Within HSE06, the Σ51 (117)[1-10] symmetric tilt grain boundary in rock-salt MgO (remark: not checked against measurements) is found to have a W_sep of 1.07 J m-2.
Within PBEsol, the Σ15 (5-12)[11-2] symmetric tilt grain boundary in bcc W (remark: not checked against measurements) is found to have a W_sep of 5.41 J m-2.
Within PBEsol, the (11-22) twin boundary in WC-type MoP (remark: not checked against measurements) is found to have a W_sep of 3.83 J m-2.
Within r2SCAN, symmetric [1-210] tilt GB on the (20-25) plane in hcp Ru (remark: not checked against measurements) is found to have a W_sep of 5.14 J m-2.
Within RPBE, the [1-10] asymmetric tilt boundary Σ9 (111)/(-1-15) in fcc-Cu (remark: not checked against measurements; a lower structure may exist; may depend on the cell's size) is found to have a W_sep of 1.88 J m-2.
the Σ13 (111) twist grain boundary in fcc Al was studied in r2SCAN (remark: not checked against measurements), where its W_sep equals 1.52 J m-2.
Within r2SCAN, the Σ15 (5-12)[11-2] symmetric tilt grain boundary in bcc Nb (remark: not checked against measurements) is found to have a W_sep of 3.77 J m-2.
Within PBEsol, the rock-salt HfN Σ17 (223)[1-10] symmetric tilt grain boundary (remark: not checked against measurements; a lower structure may exist; the cut leaves faces that lie above the crystal's plain ones; may depend on the cell's size) is found to have a W_sep of 3.96 J m-2.
the Σ49 (853)[-111] symmetric tilt grain boundary in diamond-cubic Si was studied in HSE06 (remark: not checked against measurements; a lower structure may exist; may not be converged; the cut leaves faces that lie above the crystal's plain ones; may depend on the cell's size), where its W_sep equals 2.57 J m-2.
the CsCl-type NiAl(110) / 6.9 B atoms per nm² / CsCl-type NiAl(110) junction (listed from the bottom up, close-packed rows parallel) was studied in PBEsol (remark: the same calculation in r2SCAN missed its lab check; an idealized interface; the parted faces rebuild; a lower structure may exist), where its work of separation at the weakest cut equals 3.45 J m-2.
the Σ53 (6-41)[11-2] symmetric tilt grain boundary in fcc Rh was studied in RPBE (remark: not checked against measurements), where its W_sep equals 3.16 J m-2.
the Σ5 (210)[001] symmetric tilt grain boundary in rock-salt TaC was studied in PBEsol (remark: not checked against measurements), where its W_sep equals 3.35 J m-2.